Calculated properties

Ti-site-substituted BaTiO₃ in the perovskite structure (1 Ce per 8 f.u.), R3m, stress-free, axes apc ≤ bpc ≤ cpc by PBEsol on r2SCAN+rVV10 geometries (remark: not checked against measurements) -> average BEC of Ce along a 6.23 e, bb component of the Born effective charge tensor averaged over Ce sites 6.23 e, average c-axis Born charge of cerium 6.23 e, average BEC of O along a -2.85 e, bb component of the Born effective charge tensor averaged over O sites -2.85 e, average c-axis Born charge of oxygen -2.85 e